Formula	Symmetry	Case	Method	Remark	Result
gallium(III) antimonide	-	copper interstitial defect (Cu_i), μi = μi(pure element) for every species	HSE	an unsure finite-size correction; a lower state may be missing; the guest may have taken a host atom's site; not checked against measurements	energy of formation for net charge -1 with the electron chemical potential at the VBM 2.25 eV
B-Nb2O5	C2/c	interstitial Cl, with the pure elements as reservoirs	HSE	a lower state may be missing; an unsure finite-size correction; not checked against measurements	energy of formation for net charge +5 with the electron chemical potential at the VBM -5.12 eV
Pb2ZrTiO6	R3m	interstitial As, in the growth that favours it most, with chemical potentials relative to the elements of -0.07 eV for As	r2SCAN with HSE06 band edges	a lower state may be missing; not checked against measurements	energy of formation for net charge -2 with the electron chemical potential at the VBM 10.75 eV; E_form (EF at midgap) 3.28 eV
h-boron nitride	-	ruthenium interstitial defect (Ru_i), at the chemical-potential limit giving the lowest formation energy, Δμ(Ru) = 0 eV (elemental reference)	r2SCAN+rVV10 with HSE06 band edges	a lower state may be missing; not checked against measurements	energy of formation for net charge +1 with the electron chemical potential at the VBM 2.20 eV; energy of formation for net charge 0 with the electron chemical potential at the VBM 4.90 eV; energy of formation for net charge -1 with the electron chemical potential at the VBM 9.51 eV; energy of formation for net charge -2 with the electron chemical potential at the VBM 14.42 eV; E_form (EF at midgap) 4.90 eV
α-beryllia	-	molybdenum interstitial defect (Mo_i), at the chemical-potential limit giving the lowest formation energy, Δμ(Mo) = 0 eV (elemental reference)	r2SCAN with HSE06 band edges	a lower state may be missing; not checked against measurements	energy of formation for net charge +1 with the electron chemical potential at the VBM 8.16 eV; energy of formation for net charge 0 with the electron chemical potential at the VBM 14.41 eV; energy of formation for net charge -1 with the electron chemical potential at the VBM 22.96 eV; energy of formation for net charge -2 with the electron chemical potential at the VBM 30.85 eV; E_form (EF at midgap) 12.94 eV
alpha-aluminium oxide	R-3c	zinc substituting for aluminum (Zn_Al), under the most favourable growth conditions for the dopant, Δμ_Zn = -2.65 eV and Δμ_Al = -6.62 eV relative to the elemental phases	r2SCAN with HSE06 band edges	not checked against measurements	energy of formation for net charge -1 with the electron chemical potential at the VBM 4.18 eV; E_form (EF at midgap) 0.12 eV
YAG (yttrium aluminum garnet)	Ia-3d	copper interstitial defect (Cu_i), at the chemical-potential limit giving the lowest formation energy, Δμ(Cu) = 0 eV (elemental reference)	r2SCAN with HSE06 band edges	a lower state may be missing; an unsure finite-size correction; not checked against measurements	energy of formation for net charge +3 with the electron chemical potential at the VBM -1.94 eV
4H-carborundum	P6_3mc	potassium substituting for silicon (K_Si), Wyckoff 2a site with 4 C neighbours, mean distance 1.88 Å, under the most favourable growth conditions, Δμ_K = 0 eV and Δμ_Si = -0.53 eV relative to the elemental phases	r2SCAN with HSE06 band edges	not converged with the cell's size; an unsure finite-size correction; not checked against measurements	energy of formation for net charge -3 with the electron chemical potential at the VBM 15.60 eV
tetragonal hafnium dioxide	-	magnesium substituting for hafnium (Mg_Hf), under the most favourable growth conditions for the dopant, Δμ_Mg = -4.85 eV and Δμ_Hf = -9.07 eV relative to the elemental phases	r2SCAN with HSE06 band edges	not checked against measurements	energy of formation for net charge +2 with the electron chemical potential at the VBM 0.95 eV; energy of formation for net charge +1 with the electron chemical potential at the VBM 1.92 eV; energy of formation for net charge 0 with the electron chemical potential at the VBM 2.69 eV; energy of formation for net charge -1 with the electron chemical potential at the VBM 4.67 eV; energy of formation for net charge -2 with the electron chemical potential at the VBM 5.59 eV; E_form (EF at midgap) -0.77 eV
In3AlAs4	P-43m	C on In's site, an ordered alloy, in the growth that favours it most, with chemical potentials relative to the elements of 0 eV for C and -0.72 eV for In	r2SCAN+rVV10 with HSE06 band edges	not checked against measurements	energy of formation for net charge +1 with the electron chemical potential at the VBM 3.65 eV; energy of formation for net charge 0 with the electron chemical potential at the VBM 4.63 eV; energy of formation for net charge -1 with the electron chemical potential at the VBM 5.98 eV; E_form (EF at midgap) 4.17 eV
β-trisilicon tetranitride	-	gallium substituting for silicon (Ga_Si), under the most favourable growth conditions for the dopant, Δμ_Ga = -0.27 eV and Δμ_Si = -1.6 eV relative to the elemental phases	r2SCAN with HSE06 band edges	not checked against measurements	energy of formation for net charge 0 with the electron chemical potential at the VBM 2.31 eV; energy of formation for net charge -1 with the electron chemical potential at the VBM 3.22 eV; E_form (EF at midgap) 0.33 eV
hafnon (hafnium orthosilicate)	-	tin substituting for silicon (Sn_Si), under the most favourable growth conditions for the dopant, Δμ_Sn = -3.41 eV and Δμ_Si = -7.1 eV relative to the elemental phases	r2SCAN with HSE06 band edges	not converged with the cell's size; not checked against measurements	energy of formation for net charge 0 with the electron chemical potential at the VBM 2.62 eV; energy of formation for net charge -1 with the electron chemical potential at the VBM 8.08 eV; energy of formation for net charge -2 with the electron chemical potential at the VBM 13.34 eV; E_form (EF at midgap) 2.62 eV